First-principles data

MoN(PF3)2* on the Mo/N-terminated β-Mo2N(001) surface by rev-vdW-DF2 → shortest bond from adsorbate Mo to surface Mo 2.57 Å, shortest bond from adsorbate F to surface Mo 2.25 Å, shortest bond from adsorbate P to surface Mo 2.84 Å, shortest bond from adsorbate N to surface Mo 1.95 Å, longest Mo-P bond length within the adsorbate 2.30 Å, longest F-P bond length within the adsorbate 1.78 Å
Mo* on Mo(110) in the presence of 10.7 preadsorbed F* per nm², 1.12 nm² cell by rev-vdW-DF2 (remark: the layer rearranges into a higher form than its reference, and a lower one may exist; the layer has a lower arrangement that the search missed) → shortest bond from adsorbate Mo to surface Mo 2.38 Å